{"formula": "tetragonal Mg3Hg2Te5", "sg": "I-4m2", "xc": "HSE06 with spin-orbit coupling where it matters, at 300 K", "HSE06 hole DOS mass [m₀]": 0.67}
{"formula": "orthorhombic SrCaGe", "sg": "Pnma", "xc": "HSE06 with spin-orbit coupling where it matters, at 300 K", "HSE06 hole DOS mass [m₀]": 1.27}
{"formula": "ScNbN2", "sg": "P63/mmc", "xc": "HSE06 with spin-orbit coupling where it matters, at 300 K", "HSE06 hole DOS mass [m₀]": 0.15}
{"formula": "rhombohedral CdAlAsSe", "sg": "R3m", "xc": "HSE06 with spin-orbit coupling where it matters, at 300 K", "HSE06 hole DOS mass [m₀]": 0.46}